Simulation summary

Formula	Case	Functional	Remark	Result
RhCl(CO) on the (100) surface of rhodium	-	optB88-vdW//rev-vdW-DF2	the same calculation in rev-vdW-DF2 missed its lab check	formation energy referenced to solid Rh and gas-phase CH₄, H₂O, HCl and H₂ -0.12 eV
C vacancy near the nitrided SiO₂/4H-SiC interfaces on both polar faces	1.3 Å into the 4H-SiC from interface 1, the Si face, (0001), of 4H-SiC against nitrided SiO2, at a site bonded to 4 Si, Fermi level at the VBM of 4H-SiC, against graphite	r2SCAN	one site in one model; not checked against measurements	E_form(q = 0) 4.18 eV; E_form(q = -1) 6.56 eV; E_form(q = -2) 9.25 eV
BF_ads on iridium (100)	-	RPBE//rev-vdW-DF2	the same calculation in rev-vdW-DF2 missed its lab check	ΔE_f (vs. BH₃(g), HF(g), H₂(g)) -3.23 eV
O adatom on Ru(101̄5) with 2.4 Me-amd per nm² preadsorbed	1.69 nm² cell, Me-amd: N,N'-dimethylacetamidinate	optB88-vdW//rev-vdW-DF2	the same calculation in rev-vdW-DF2 missed its lab check on clean surfaces	formation energy ΔE_f with respect to gaseous H₂O and H₂ -0.57 eV
indium on the silicon site near the interface of a-SiO₂ on a-InGaZnO₄	0.2 Å into the amorphous SiO2 from interface 1, at a site bonded to 4 O, Fermi level at the VBM of amorphous InGaZnO4, against tetragonal In and Si	HISS	one site in one model; a charge may be bound only by the small cell; a hybrid's energy for a metal is a doubtful reference; not checked against measurements	E_form(q = +1) 6.17 eV
a Ga vacancy near the interface of HfO2 on GaN(0001)	0.9 Å into the GaN from interface 1, the Ga face, (0001), of GaN against HfO2, at a site bonded to 3 N + 1 O, Fermi level at the VBM of GaN, against α-Ga	HSE06	one site in one model; a hybrid's energy for a metal is a doubtful reference; not checked against measurements	E_form(q = -1) 8.42 eV; E_form(q = -2) 10.06 eV; E_form(q = -3) 12.13 eV
substitutional fluorine impurity (F_O) in an amorphous oxide of In and Ga in the atomic ratio 1:1	O site with bonds to Ga (1.88, 1.90 Å) and In (2.18 Å) before defect formation, ε_F at the CBM, μ = ½E(F₂) and ½E(O₂)	DD-PBE0	a learned potential made the glass; not checked against measurements; one site in one model; a lower form exists; may include the glass's own relaxation; it settled at another place or with other bonds	E_form, charge state +1 -0.55 eV
interstitial O near the interfaces of the Hf₀.₅Zr₀.₅O₂/SiO₂ stack on Si(001)	0.1 Å into the Si from interface 4, the lower (001) face of Si against SiO2, bonded to 2 Si at charge 0, bonded to 2 Si at charge -2, Fermi level at the VBM of Si, against O2 molecules	r2SCAN	one site in one model; not converged with the cell's size; its depth differs with its charge; not checked against measurements	E_form(q = -2) -0.93 eV